Calculated properties

Calculations on the initial uptake of tetrakis(dimethylamido)hafnium after the inhibitor butanal (100 Pa; a full layer wherever it stays) on bare W(110) versus β-Si3N4(0001) with 6.0 OH and 6.0 NH per nm² (precursor pressure at the surface 10 Pa) with transition-state theory on r2SCAN+rVV10 (no better than guessing on published processes) (remark: this method missed its lab check on sticking probabilities; first steps on ideal surfaces, not a film's selectivity; the slab has a lower form; this approach missed its lab check on selectivity; uptake on W(110) may be too high) yield a log₁₀ of the uptake-rate ratio of W(110) to hydroxylated Si3N4 at 150 °C of -17.8, a log₁₀ of the uptake-rate ratio of W(110) to hydroxylated Si3N4 at 250 °C of -16.5 and a log₁₀ of the uptake-rate ratio of W(110) to hydroxylated Si3N4 at 350 °C of -15.4.